First-principles data

TaVCN (P63mc) by MS1 => density of states within about 0.2 eV of the Fermi level 0.401 states/eV per atom
Ca2Zn2GeSn (P-6m2), lattice parameters set to Sr2Zn2GeSn values by SCAN+rVV10 => density of states within about 0.2 eV of the Fermi level 0.305 states/eV per atom